Simulation summary

Task: estimate the rev-vdW-DF2 with spin-orbit coupling result for 6-layer MoS2 stacked AbA BcB AbA CaC BcB CaC from bottom to top (stacking sequence read from the bottom up, capital letters denote anions) (remark: not checked against measurements).
Answer: fraction of the VBM probability density in layer 6 from the bottom 0.00 %, conduction band edge at a fraction 0.56 of the path from Γ to K with respect to the vacuum level above the slab -4.608 eV, CBM weight on layer 1 from the bottom 1 %, CBM weight on layer 2 from the bottom 3 %, CBM weight on layer 3 from the bottom 11 % and CBM weight on layer 4 from the bottom 29 %